First-principles data

Crystal  Space group  Case  Functional  Workfunction [eV]
ScBa₂O₄  I4/mmm  (001) surface plane, 19.8 Å film  r2SCAN+rVV10  4.37
AgAuMg₂Ba  I4mm  (100) surface plane, 8.9 Å film  mBEEF  3.36
Ga₂Zn₂Cu₇  Imm2  (010) surface plane, 5.4 Å film  DFT (PBEsol)  4.46
TaRuCoZn  F-43m  (110) surface, 12.7 Å film  r2SCAN meta-GGA  4.66
VNb₂ZrN₄  Imm2  (100) surface plane, 7.4 Å film  r2SCAN+SOC  3.78
Co₂Fe  C2/m  (001) surface plane, 15.8 Å film  DFT (PBEsol)  4.38
Ru₅Sc₆Ge  Immm  (001) surface plane, 6.7 Å film  r2SCAN+D3(BJ)-ATM+SOC  4.16
RuUB₄  Cmmm  (010) surface plane, 4.7 Å film  HSE06 hybrid DFT  3.39